Calculated properties

rev-vdW-DF2//r2SCAN+rVV10 run on bare TiN(100), reaction Mo(PhEt)2 → Mo(PhEt)* + PhEt* (Mo(PhEt)2 = bis(ethylbenzene)molybdenum) at a full inhibitor layer of pyridine (bound by pyridine → C5H4N* + ½ H2; 4.5 per nm²), 1.78 nm² cell (remark: not checked against measurements; from a constrained structure, not a true saddle; its electronic state is in doubt) finished: barrier height measured from the adsorbed state = 8.68 eV
r2SCAN run on Si, Bi_Si–Si_i pair, charge -1, Cs symmetry, atom: the defect's Si, with 4 Si and 1 Bi as neighbours (remark: further local modes may be missing) finished: largest wavenumber from the one-atom partial Hessian (rest of the lattice frozen) = 386 cm⁻¹, second-highest vibrational wavenumber from the single-atom partial Hessian (all other atoms frozen) = 320 cm⁻¹, Einstein wavenumber along the softest principal axis (all other atoms fixed) = 274 cm⁻¹, Einstein frequency along the stiffest axis (all other atoms fixed, 64-site supercell, single k-point) = 387 cm⁻¹
PBEsol run on the 180° domain wall on (31-40) in wurtzite CuBr, an IDB* with a kink every 3½ cells, whose step moves those kinks (remark: not checked against measurements) finished: wall energy = -9.6 mJ/m², activation energy per unit area for moving the entire domain wall one step = 30.1 mJ/m², difference in polarization between the domains on either side of the wall = 60.4 μC/cm2
scalar-relativistic r2SCAN run on an isolated pair of neutral Xe and Os atoms, lowest electronic state found finished: energy of the HOMO with the atoms 0.4 Å apart = -3.54 eV, energy of the HOMO with the atoms 0.45 Å apart = -6.15 eV, energy of the HOMO with the atoms 0.5 Å apart = -6.30 eV, energy of the HOMO with the atoms 0.6 Å apart = -2.53 eV, energy of the HOMO with the atoms 0.7 Å apart = -3.87 eV, energy of the HOMO with the atoms 0.8 Å apart = -4.59 eV
ωB97M-V//ωB97X-D3(BJ) run on gas-phase formation of CO⁺ from Fe(CO)⁺ by elimination of atomic Fe (remark: not checked against measurements; unsure, as CCSD(T) disagrees) finished: reaction energy for dissociation at 0 K = 7.82 eV
CCSD(T)//ωB97X-D3(BJ) run on F⁻ production by DEA to gas-phase CoFCl with CoCl as the neutral fragment (remark: not checked against measurements; spin-contaminated) finished: 0 K thermochemical threshold energy = 1.98 eV
PBEsol + defect scattering theory run on orthorhombic TiSi2 (Fddd), lattice parameters ordered a < b < c (remark: not checked against measurements; this defect holds the excess only below a site fraction of about 3e-14 at 400 °C) finished: off-stoichiometry residual resistivity coefficient per at.% Si excess, for Si-rich material with V_Ti vacancies at low defect concentration = 51.3 micro-ohm cm
r2SCAN+rVV10 run on Mo(110), with half a layer of O in threefold hollows (2×1), Sn atom (bonded to 4 N, and to 2 O of the surface) of intact adsorbed Sn(NMe2)4, coverage 0.89 per nm² finished: shortest Sn-N bond distance = 2.05 angstrom, longest Sn–N bond = 2.27 angstrom, shortest Sn(adsorbate)–O(surface) bond length = 2.25 angstrom, maximum bond length r_max(Sn–O_surf) = 2.34 angstrom, height z (z = 0 at the top heavy atom of the adsorbate-free surface) = 1.9 angstrom